DFT results

Compound & Space group & expt. & Method & Result \\
\hline
Hf6NiTe2 & No. 189 & - & r²SCAN & volume 20 Å3/atom \\
CsSrVO4 & Cmcm & - & PBE & formation energy from the elements -2.6 eV atom⁻¹ \\
Ag2SiP2 & No. 122 & - & DD-r2SCANH with spin-orbit coupling & offset of the lowest direct gap above the band gap computed with DD-r²SCANH 0.02 eV \\
ordered Sr0.5Ca0.5Pt & No. 63 & - & PBE & magnetic moment 0.0 μB per atom \\
LiNi(PO4)F & No. 2 & - & r²SCAN & formation energy from the elements -2.1 eV atom⁻¹ \\
tin(II) telluride (SnTe) & No. 62 & SnTe (NaCl type, Fm-3m): band gap 0.18 eV (300 K) & HSE06 & calculated min. direct gap 0.81 eV \\
Hf2OsB2 & P4/mbm & - & r²SCAN & formation energy from the elements -0.9 eV atom⁻¹ \\
HfW7Os2 & No. 123 & - & r²SCAN & magnetic moment 0.0 μB per atom \\
V2Be3B & No. 194 & - & r²SCAN & volume 9 Å3/atom \\
CsTl2F7 & No. 139 & - & r²SCAN & ρ_calc 7.11 g/cm3; ΔE vs. competing phases 107 meV atom⁻¹; atomisation energy per atom 3.26 eV atom⁻¹ \\
Cs2NiGeBr6 & No. 160 & - & r²SCAN & largest local moment 1.55 Bohr magnetons; magnetization 0.00 T; magnetic energy difference ΔE = E_other − EFM (lowest-energy other order) -3 meV per magnetic atom \\
Ti3Se2S2Cl4 & No. 3 & - & HSEsol & formation energy from the elements -1.5 eV atom⁻¹ \\